Sc2LaBr3At6 [Cm, #8] by PET-MAD-S 1.6+D3(BJ) (machine-learned potential) -> volume 38 Å³ per atom
InK2H5 [P4/mmm, #123] by SevenNet-0 (machine-learned potential) -> volume 17 Å³ per atom